Simulation summary

A C atom (bonded to H, 2 C and Mg; C-C 1.39 to 1.49 Å, C-Mg 2.28 Å) of intact adsorbed MgCp2 on fluorinated monoclinic HfO2(-111), with 18.3 F per nm² (coverage 0.76 per nm²) was studied in HSE06 ΔSCF on r2SCAN+rVV10 geometries (remark: not checked against measurements; the surface is metastable, as it has a lower form; partly dissociated, with a bond stretched by over 18%; a bond of the surface opens), where its core-level C 1s binding-energy shift (relative to C bonded to H, 2 C and Mg in gaseous MgCp2) equals 1.12 eV.
an α-PbO2-type TiO2 supercell of 16 formula units with 1 Ti replaced by Bi and another 1 by Ta (most stable arrangement identified, cell fully relaxed at 0 GPa) was studied in DFT-LDA (remark: the same calculation in r2SCAN+rVV10 missed its lab check; the rutile cell can't hold a distortion that may lower it; these methods wrongly put other TiO2 phases below rutile; the α-PbO2-type cell's phonons weren't tested), where its energy relative to the rutile phase equals -52.3 meV per formula unit.
Within rev-vdW-DF2//r2SCAN+rVV10, the reaction HCl(g) → HCl(surface, split or whole) on Si(111)-H surface (one H on each top Si atom) at an adsorbed HCl coverage of 3.5 per nm² (lateral cell area of 1.15 nm²) (remark: r2SCAN+rVV10 missed its lab check on metals; a rebuilt layer, which a real surface needn't reach) is found to have a mean reaction energy (from 2.6 per nm² up to this coverage) of -0.77 eV.
the aqueous cleavage of the Si-O bond of SiF3-OAl(OH)3⁻ (a cluster model of a silicate of Al) by F⁻ (plus 3 explicit H2O, etchant conc. 1 M, proceeding associatively) was studied in r2SCAN-D4/SMD//B3LYP-D4 (remark: this method missed its lab check; in ωB97M-V/SMD it lies below a neighboring minimum, so is no barrier from that side; continuum solvation is poor at so high a charge; includes the metal's uptake of water; the metal may hold too few waters; forms with a further bridge, which can be much lower, were left out), where its Gibbs energy of the first transition state relative to the separated reactants (Si-F forms, 25 °C) equals 29.1 kJ/mol.
Within r2SCAN on HSE06 geometries, a nearest-neighbor Mg_Ga–Ca_Ga pair in hexagonal GaN (charge 0, spin 1, about C1 symmetry, nucleus: Ga with 4 N at 1.92 to 1.96 Å, 4.02 Å from the atom with the most spin) is found to have a quadrupole coupling eQVzz/h of ⁶⁹Ga of 15.8 MHz and a net spin on the atom (in its Voronoi cell) of -0.007 electrons.
A Ga atom (neighbours O at 1.80, 1.83, 1.88 and 1.93 Å; nearest metal Zn at 2.85 Å; 6.35 Å from the defect) at an O vacancy holding one H (charge 0; as H on metal; the missing O was bonded to 1 Ga and 3 Zn; nearest metals Ga at 1.7 Å, Zn at 2.0 Å, Zn at 2.8 Å, Zn at 3.1 Å and Ga at 3.5 Å) in Ga-Zn-O in the amorphous phase (Ga:Zn at. ratio 1:2) was studied in HSE06 on r2SCAN geometries (remark: not checked against measurements; a learned potential made the glass; the structure isn't a minimum in HSE06; it may ionize in a larger cell; this method's Ga and In couplings were 30 to 70% too small in two measured radicals; the isotropic part lacks core polarization; this form is never the stable one in HSE06), where its isotropic ⁶⁹Ga hyperfine coupling equals 69.9 MHz, its principal ⁶⁹Ga hyperfine value (smallest in size) equals 68.5 MHz, its principal ⁶⁹Ga hyperfine value (middle in size) equals 70.0 MHz and its principal ⁶⁹Ga hyperfine value (largest in size) equals 71.3 MHz.
An ordered monolayer of the thiol C6H6S (R-SH → RS* + ½ H2, R = phenyl) on clean Nb(110) single-crystal surface was studied in rev-vdW-DF2 (remark: this kind of calculation missed its lab check; at one density or more, a ring has leant over, and binds through its carbons), where its packing density with the lowest energy per molecule (out of 3.72, 4.34 and 5.21) equals 3.72 molecules/nm².
A nearest-neighbor N_i–Si_Al pair in wurtzite AlN (space group P63mc, #186) (charge -1, spin 1/2, about C1 symmetry, nucleus: Si with 4 N at 1.71 to 1.85 Å, part of the defect and with the most spin) was studied in r2SCAN on HSE06 geometries (remark: this charge is never the stable one; the isotropic part lacks core polarization), where its isotropic ²⁹Si hyperfine coupling a equals -337 MHz and its axial ²⁹Si hyperfine coupling b (A∥ = a + 2b) equals -29.7 MHz.
Within LC-ωPBE-D3(BJ)/SMD//B3LYP-D4, aqueous Si-O bond rupture in the Si(NH2)3-OSiH3 cluster model of Si oxynitride with H2PO4⁻ as the etching species (plus 3 explicit H2O, etchant conc. 1 M, proceeding associatively) (remark: this method missed its lab check) is found to have a Gibbs energy of the reactant complex relative to the separated reactants (25 °C) of 9.6 kJ/mol, a Gibbs energy of the first transition state relative to the separated reactants (Si-O forms and H transfer, 25 °C) of 32.8 kJ/mol, a Gibbs energy of the first intermediate relative to the separated reactants (adduct, 25 °C) of -21.9 kJ/mol, a Gibbs energy of the second transition state relative to the separated reactants (H transfer, 25 °C) of -8.9 kJ/mol, a Gibbs energy of the second intermediate relative to the separated reactants (adduct, 25 °C) of -36.4 kJ/mol and a Gibbs energy of the third intermediate relative to the separated reactants (adduct, 25 °C) of -6.9 kJ/mol.
Ti-doped polar orthorhombic Hf0.5Zr0.5O2 (Pca2₁) with Ti on 12.5% of cation sites (uniform cation-plane-crossing switching path through Pbcm (oxygen crosses), (001) film, ε_biax = -2%, one quasirandom Hf14Zr14Ti4O64 cell) was studied in GGA-PBEsol (remark: not checked against measurements), where its switching barrier equals 103.5 meV per formula unit, its energy of the reversed state relative to the start, with the dopants left in place equals 0.3 meV per formula unit and its spontaneous polarization (half the charge switched along c) equals 65.1 μC/cm².
adsorbed SiHCl2 on a CoSi(100) surface terminated by cobalt and silicon and already carrying 2.6 acetylacetonate ligands per square nanometer (1.56 nm² cell, acac: acetylacetonate) was studied in RPBE//rev-vdW-DF2 (remark: the same calculation in rev-vdW-DF2 missed its lab check on clean surfaces; the clean surface's cell may differ in width), where its change in adsorption energy from the clean surface (positive if weaker) equals 0.40 eV.
a normal Si-Si bond with an extra F atom near the interface of SiO2 on the (001) face of relaxed Si0.5Ge0.5 (Si0.5Ge0.5 side of interface 2, d = 0.7 Å) was studied in TASK (remark: one site in one model; shallow levels aren't counted; the passivant doesn't stay bonded at the defect), where its stable charge with the Fermi level at the VBM of Si0.5Ge0.5 equals 1 e and its stable charge with the Fermi level at the CBM of Si0.5Ge0.5 equals -1 e.